Within r²SCANh, cadmium zinc sulfide (CdZn2S3) in #36 is found to have a V/N of 21.3 A^3/atom.
the Li-Ir compound Li3Ir in #225 was studied in r2SCAN meta-GGA, where its net spin moment equals 0.00 Bohr magnetons per atom.